Calculated properties

## M-phase (P21/c) HfO2 (100) film with 6 layers of metal ions and vacuum on both sides, relaxed in-plane lattice parameters, as-cut surface areas, clean surfaces
r2SCAN+rVV10 results
remark: not checked against measurements
cation interlayer distance d_1,2, counted from the surface and averaged over the two sides of the slab: 2.194 Å
cation interlayer distance d_2,3, counted from the surface and averaged over the two sides of the slab: 2.790 Å
cation interlayer distance d_3,4, counted from the surface and averaged over the two sides of the slab: 2.238 Å

## freestanding (110)-oriented tetragonal Hf0.5Zr0.5O2 (P42/nmc) thin film with a thickness of 6 cation layers, indexed on a 3.6 × 3.6 × 5.2 Å cell, Hf and Zr in alternate planes, at +1.5% biaxial strain, bare, held to its symmetry
r2SCAN+rVV10 results
remark: not checked against measurements; keeps its phase only while its symmetry is held
cation interlayer distance d_1,2, counted from the surface and averaged over the two sides of the slab: 2.569 Å
cation interlayer distance d_2,3, counted from the surface and averaged over the two sides of the slab: 2.544 Å
cation interlayer distance d_3,4, counted from the surface and averaged over the two sides of the slab: 2.532 Å

## freestanding (100)-oriented tetragonal ZrO2 (P42/nmc) thin film with a thickness of 8 cation layers, Miller indices referred to a 3.6 × 3.6 × 5.2 Å cell, 1 H2O adsorbed per 37 Å² surface cell on each side
r2SCAN+rVV10 results
remark: not checked against measurements; it may have no barrier to the lower form; only metastable
cation interlayer distance d_1,2, counted from the surface and averaged over the two sides of the slab: 1.443 Å
cation interlayer distance d_2,3, counted from the surface and averaged over the two sides of the slab: 2.067 Å
cation interlayer distance d_3,4, counted from the surface and averaged over the two sides of the slab: 1.629 Å
cation interlayer distance d_4,5, counted from the surface and averaged over the two sides of the slab: 1.963 Å

## a free-standing (101) film of 3 cation layers cut from rutile (P42/mnm) TiO2, bare
r2SCAN+rVV10 results
remark: not checked against measurements
cation interlayer distance d_1,2, counted from the surface and averaged over the two sides of the slab: 2.403 Å

## (110) slab in vacuum with 10 cation layers cleaved from bulk rock-salt MgO (space group Fm-3m), double-sided adsorption, 5 HF per side per (2×2) cell of 50 Å²
r2SCAN+rVV10 results
remark: not checked against measurements
cation interlayer distance d_1,2, counted from the surface and averaged over the two sides of the slab: 1.614 Å
cation interlayer distance d_2,3, counted from the surface and averaged over the two sides of the slab: 1.435 Å
cation interlayer distance d_3,4, counted from the surface and averaged over the two sides of the slab: 1.502 Å
cation interlayer distance d_4,5, counted from the surface and averaged over the two sides of the slab: 1.470 Å
cation interlayer distance d_5,6, counted from the surface and averaged over the two sides of the slab: 1.489 Å

## freestanding (11-20)-oriented α-Al2O3 (corundum structure, R-3c) film 6 cation layers thick, Miller indices referred to a 4.8 × 4.8 × 13.0 Å cell, 4 H2O adsorbed per 36 Å² surface cell on each side
r2SCAN+rVV10 results
remark: not checked against measurements; some molecules are loosely bound and turn easily; sensitive to the arrangement of H
vertical distance from cation layer 1 to cation layer 2, counted from the face where the vacuum level is higher: 2.380 Å
vertical distance from cation layer 2 to cation layer 3, counted from the face where the vacuum level is higher: 2.375 Å
vertical distance from cation layer 3 to cation layer 4, counted from the face where the vacuum level is higher: 2.376 Å
vertical distance from cation layer 4 to cation layer 5, counted from the face where the vacuum level is higher: 2.375 Å
vertical distance from cation layer 5 to cation layer 6, counted from the face where the vacuum level is higher: 2.381 Å

## free-standing (110) film of 11 cation layers cut from zinc blende (F-43m) GaN, clean slab, indexed to a 4.5 × 4.5 × 4.5 Å bulk cell
r2SCAN+rVV10 results
remark: not checked against measurements
cation interlayer distance d_1,2, counted from the surface and averaged over the two sides of the slab: 1.339 Å
cation interlayer distance d_2,3, counted from the surface and averaged over the two sides of the slab: 1.654 Å
cation interlayer distance d_3,4, counted from the surface and averaged over the two sides of the slab: 1.570 Å
cation interlayer distance d_4,5, counted from the surface and averaged over the two sides of the slab: 1.596 Å
cation interlayer distance d_5,6, counted from the surface and averaged over the two sides of the slab: 1.589 Å